DFT results

crystal; space group; case; functional; remark; result
beta-Ga₂O₃; C2/m; Ca substituting for Ga, on the 4i site with 6 O neighbours at a mean 2.00 Å; DFT-r2SCAN; -; "distance from the Ca atom to its nearest neighbour, O (charge 0) 2.18 Å; displacement of the Ca atom from the lattice site (charge 0) 0.12 Å; distance from the Ca atom to its nearest neighbour, O (charge -1) 2.17 Å; displacement of the Ca atom from the lattice site (charge -1) 0.10 Å"
polar orthorhombic HfO₂; Pca2₁; Ca substituting for Hf; DFT-r2SCAN; -; "distance from the Ca atom to its nearest neighbour, O (charge 0) 2.13 Å; displacement of the Ca atom from the lattice site (charge 0) 0.24 Å; distance from the Ca atom to its nearest neighbour, O (charge -1) 2.23 Å; displacement of the Ca atom from the lattice site (charge -1) 0.06 Å; distance from the Ca atom to its nearest neighbour, O (charge -2) 2.20 Å; displacement of the Ca atom from the lattice site (charge -2) 0.06 Å"
Zn2SnO4; P4122; Ca on Zn's site, on the 4c site with 4 O neighbours at a mean 1.99 Å; DFT-r2SCAN; this charge state isn't settled; "distance from the Ca atom to its nearest neighbour, O (charge +1) 2.15 Å; displacement of the Ca atom from the lattice site (charge +1) 0.04 Å"
orthorhombic PbZrO₃; -; Ca substituting for Pb, on the 4h site with 8 O neighbours at a mean 2.73 Å; DD-RSH-CAM; this charge state isn't settled; "distance from the Ca atom to its nearest neighbour, O (charge +2) 2.41 Å; displacement of the Ca atom from the lattice site (charge +2) 0.18 Å; distance from the Ca atom to its nearest neighbour, O (charge 0) 2.39 Å; displacement of the Ca atom from the lattice site (charge 0) 0.10 Å; distance from the Ca atom to its nearest neighbour, O (charge -2) 2.29 Å; displacement of the Ca atom from the lattice site (charge -2) 0.24 Å"
rhombohedral Ga1 In1 O4 Zn1; R3m; Ca substituting for Ga; DFT-r2SCAN; -; "distance from the Ca atom to its nearest neighbour, O (charge 0) 2.13 Å; displacement of the Ca atom from the lattice site (charge 0) 0.02 Å; distance from the Ca atom to its nearest neighbour, O (charge -1) 2.16 Å; displacement of the Ca atom from the lattice site (charge -1) 0.06 Å"
alpha-quartz SiO2; P3221; Ca on Si's site; DFT-r2SCAN; this charge state isn't settled; "distance from the Ca atom to its nearest neighbour, O (charge +4) 2.28 Å; displacement of the Ca atom from the lattice site (charge +4) 2.36 Å; distance from the Ca atom to its nearest neighbour, O (charge +3) 2.13 Å; displacement of the Ca atom from the lattice site (charge +3) 2.15 Å; distance from the Ca atom to its nearest neighbour, O (charge +1) 2.21 Å; displacement of the Ca atom from the lattice site (charge +1) 1.74 Å"
rutile SnO2; P42/mnm; Ca on Sn's site; DD-RSH-CAM; -; "distance from the Ca atom to its nearest neighbour, O (charge -2) 2.22 Å; displacement of the Ca atom from the lattice site (charge -2) 0.00 Å"
monoclinic ZrO₂; P2₁/c; Ca substituting for Zr; DFT-HSE06; this charge state isn't settled; "distance from the Ca atom to its nearest neighbour, O (charge -2) 2.21 Å; displacement of the Ca atom from the lattice site (charge -2) 0.06 Å"
monoclinic O3 W1; P2₁/c; Ca substituting for W; DD-RSH-CAM; this charge state isn't settled; "distance from the Ca atom to its nearest neighbour, O (charge -2) 2.15 Å; displacement of the Ca atom from the lattice site (charge -2) 0.21 Å; distance from the Ca atom to its nearest neighbour, O (charge -4) 2.15 Å; displacement of the Ca atom from the lattice site (charge -4) 0.10 Å"
cubic Dy2 O3; Ia3̄; Ca substituting for Dy, on the 8a site with 6 O neighbours at a mean 2.28 Å; DFT-HSE06; -; "distance from the Ca atom to its nearest neighbour, O (charge +2) 2.19 Å; displacement of the Ca atom from the lattice site (charge +2) 0.38 Å; distance from the Ca atom to its nearest neighbour, O (charge +1) 2.21 Å; displacement of the Ca atom from the lattice site (charge +1) 0.33 Å; distance from the Ca atom to its nearest neighbour, O (charge 0) 2.27 Å; displacement of the Ca atom from the lattice site (charge 0) 0.09 Å"